Computed values

| Crystal | Symmetry | Case | Functional | Remark | Result |
|---|---|---|---|---|---|
| MgCd2Te3 | Cc, No. 9 | Cd interstitial (Cd_i) | r2SCAN+rVV10 with HSE06 band edges | further charges may be stable | charge-state transition level (0/2+) referenced to the VBM 1.56 eV; charge-state transition level (0/2+) under the CBM 0.59 eV |
| MgHgSn2As4 | I-4 | Hg vacancy | DFT-HSE06 | further charges may be stable | charge-state transition level (2−/0) referenced to the VBM 0.22 eV; charge-state transition level (2−/0) under the CBM 0.24 eV |
| Mg2ZnN2 | I4/mmm, No. 139 | Gd on the Zn site (GdZn) | r2SCAN with HSE06 band edges | 4f levels left out | charge-state transition level (0/+) referenced to the VBM 1.29 eV; charge-state transition level (0/+) under the CBM 0.04 eV |
| ordered Mg0.5Cd0.5SnAs2 | I-4, No. 82 | As vacancy (VAs) | DD-RSH-CAM | - | charge-state transition level (0/+) referenced to the VBM 0.44 eV; charge-state transition level (0/+) under the CBM 0.51 eV; charge-state transition level (−/0) referenced to the VBM 0.70 eV; charge-state transition level (−/0) under the CBM 0.25 eV |
| chalcopyrite MgGeSb2 | - | Sb-on-Ge antisite (SbGe) | DFT-HSE06 | - | charge-state transition level (0/+) referenced to the VBM 0.89 eV; charge-state transition level (0/+) under the CBM 0.11 eV |
| LaPdBi | F-43m | interstitial H | DFT-HSE06 | further charges may be stable | charge-state transition level (−/+) referenced to the VBM 0.04 eV; charge-state transition level (−/+) under the CBM 0.43 eV |
| SrCuScSe3 | P2_1/m, No. 11 | Zr on the Sc site (ZrSc) | DFT-HSE06 | further charges may be stable | charge-state transition level (0/+) referenced to the VBM 1.07 eV; charge-state transition level (0/+) under the CBM 0.24 eV |
| BaSbO2Cl | Cmcm, No. 63 | Te on the Sb site (TeSb) | r2SCAN with HSE06 band edges | further charges may be stable | charge-state transition level (−/+) referenced to the VBM 2.69 eV; charge-state transition level (−/+) under the CBM 1.29 eV |
| amorphous MgAl2O4 | - | Cr on Mg's site, mean over sites | DFT-HSE06 | this method failed its lab check; a learned potential made the glass; often metastable | charge-state transition level (2+/3+) referenced to the VBM 0.10 eV; charge-state transition level (2+/3+) under the CBM 5.07 eV; charge-state transition level (−/0) referenced to the VBM 5.24 eV; charge-state transition level (−/0) under the CBM -0.07 eV |
| orthorhombic Y2TiO5 | - | Ti interstitial (Ti_i) | DFT-HSE06 | further charges may be stable | charge-state transition level (0/+) referenced to the VBM 4.38 eV; charge-state transition level (0/+) under the CBM 0.81 eV |
| potassium hexabromoselenate(IV) | P4/mnc, No. 128 | S on the Br site (SBr), Wyckoff position 4e at (0, 0, 0.24) | DD-RSH-CAM | - | charge-state transition level (−/+) referenced to the VBM 1.39 eV; charge-state transition level (−/+) under the CBM 1.82 eV |
| amorphous Ti0.3333O0.6667 | - | Co at an interstitial site (Co_i), ⟨…⟩ over sites | DFT-HSE06 | this method failed its lab check; a learned potential made the glass; the carrier often lies away from the defect | charge-state transition level (3+/4+) referenced to the VBM 1.70 eV; charge-state transition level (3+/4+) under the CBM 2.54 eV; charge-state transition level (2+/4+) referenced to the VBM 1.55 eV; charge-state transition level (2+/4+) under the CBM 2.69 eV |